Calculations on Ce2Cl2O7Ta2 in C2/m with r2SCAN+U shifted to the HSE06 gap yield a n(589 nm) at 31° from c of 2.10, a b-axis refractive index at 589 nm of 2.13 and a refractive index at 589 nm in a direction 55° from the a axis of 2.14.
With DFT-r2SCAN, we obtain for platinum gold boride (Pt2AuB2) in I4/mmm an average net Bader charge per Pt atom of -0.60 e, an average net Bader charge per Au atom of -0.26 e and an average net Bader charge per B atom of 0.73 e.
With r2SCAN+U+rVV10, we obtain for F6InSbV in P3 a first-order pressure coefficient of the electronic gap of -70.6 meV/GPa, a computed volumetric deformation potential of the energy gap of 0.77 eV, a computed change in the smallest direct energy gap per unit volumetric strain of 0.00 eV, a normalized volume derivative of the magnetic moment, (V/M)(dM/dV) of 0.00 and a hydrostatic bulk modulus of 10.9 GPa.
With DFT-r2SCAN, we obtain for Y6Pd5Sn intermetallic in Cmmm a R at λ = 450 nm of 30 %, a R at λ = 550 nm of 42 %, a R at λ = 633 nm of 48 % and a R at λ = 650 nm of 50 %.